Simulation summary

Calculations on double perovskite Ba₂ScSbO₆ with r²SCAN+rVV10 yield a frequency of the softest optical mode at the Brillouin-zone center of 123 1/cm and a maximum phonon frequency ω_max at Γ (with NAC) of 758 1/cm. Calculations on Li₂PdSi (space group No. 216) with DFT-PBE yield a volume per atom of 13.1 A^3/atom.